First-principles data

With r2SCAN+rVV10, we obtain for KTl2NpBr8 [C2/m] a net magnetic moment μ of 0.33 μB per atom. With DFT (r2SCAN), we obtain for CrFe2Ni [Cmm2] a volume magnetization μ0M of 1.37 T and a degree of spin polarisation at the Fermi energy of -16 %. Calculations on Ba8RhPt2Au [P2/m] with DFT (r2SCAN) yield a 5d-projected local density of states at the Fermi level per eV per barium atom of 0.33, a 4d-projected local density of states at the Fermi level per eV per rhodium atom of 0.087, a 5d-projected local density of states at the Fermi level per eV per platinum atom of 0.035 and a 5d-projected local density of states at the Fermi level per eV per gold atom of 0.010. Calculations on LaFe2Al [R3m] with DFT (r2SCAN) yield a volume magnetization μ0M of 0.58 T and a degree of spin polarisation at the Fermi energy of 23 %. Calculations on BaCr(PO4)2 [P-3] with r2SCAN+U yield an enthalpy of formation of -2.67 eV atom⁻¹. Calculations on BaPd2Ag10 [Fmmm] with DFT (r2SCAN) yield an interband contribution to ε2 at 0.5 eV of 81, an interband contribution to ε2 at 0.75 eV of 50, an interband contribution to ε2 at 1 eV of 33, an interband contribution to ε2 at 1.25 eV of 21, an interband contribution to ε2 at 1.5 eV of 16 and an interband contribution to ε2 at 2 eV of 9.0. Calculations on Hf3Fe2Zn3 [P-62m] with DFT (r2SCAN) yield a principal EFG component Vzz at the Zn site of 4.66 ×10²¹ V/m², an asymmetry parameter η of the Zn EFG tensor of 0.86, a Zn quadrupolar coupling magnitude of 13.7 MHz and a highest nuclear quadrupole resonance frequency of zinc of 3.72 MHz. Calculations on Na3PO2S2 [Pbca] with hybrid DFT (HSE06) yield a computed electronic band gap of 4.65 eV. Calculations on SiH2Br6 [C2/c] with r2SCAN+rVV10 yield an electron effective mass at 30° from the normal to the ab plane of 0.64 m_0, a conduction-band effective mass along b of 1.3 m_0 and an electron effective mass along a direction 12° from [10−1] of 1.4 m_0. Calculations on YScZn6 [P4/mmm] with DFT (r2SCAN) yield a bulk modulus B0 of 84 GPa. With hybrid DFT (HSE06), we obtain for TlAlV2O8 [C2/m] a computed Eg^dir of 3.70 eV, a computed SOC-corrected band gap of 3.53 eV and a computed smallest direct gap including spin–orbit coupling (SOC) of 3.70 eV. With DFT (r2SCAN), we obtain for Ni3P [Pnma] a bare intraband plasma frequency ħω_p of 3.43 eV, a smallest eigenvalue of the unscreened plasma frequency tensor of 2.53 eV, a localized surface plasmon resonance quality factor −ε1/ε2 at 633 nm of 0.39, a solar absorptance of an opaque sample of 41 %, a T_lum (film thickness 10 nm) of 32 % and an average interband ε₂ between 800 and 2500 nm of 40.